Simulation summary

When V_S⁰ (site 3 of 5) in a sheet of Hf2TiS5Se (27-atom cell) is calculated with r2SCAN, the work function is 5.17 eV.
We ran r2SCAN on In5Al in Cmmm and found that its lattice constant a is 5.098 Å, its lattice constant b is 13.30 Å, its lattice constant c is 4.387 Å, its density is 6.709 g/cm³, its mean distance to the nearest neighbour is 3.076 Å and its shortest distance between two atoms is 3.030 Å.
When the (010) surface of Ga3Al2As3Sb2 in Cm (8.3 Å film) is calculated with HSE06, the electron affinity is 3.87 eV.
When a neutral Hf vacancy (site 2 of 2) in Hf4ZnInN2 in P-6m2 (32-atom cell, from the pure elements) is calculated with PBEsol, the formation energy is 3.53 eV.
When ZnGaNS in Pmc2_1, no. 26 is calculated with SevenNet-l3i5 (machine-learned potential), the bulk modulus is 101 GPa.
We ran LDA on the dititanium carbide (100) surface in Pnma, no. 62 (5.0 Å film) and found that its density of states within about 0.2 eV of the Fermi level is 0.991 states/eV per atom.
We ran PBEsol+DMFT on the LaCo2 (11-20) surface in P6/mmm, no. 191 (3.9 Å film) and found that its largest lasting moment of a d shell in the paramagnet is 0.914 μB, its largest instantaneous moment of a d shell is 1.612 μB and its mass enhancement of the quasiparticles is 2.847.
We ran HISS on the Ti2NiAu (110) surface in P4mm, no. 99 (8.9 Å film) and found that its work function is 4.42 eV.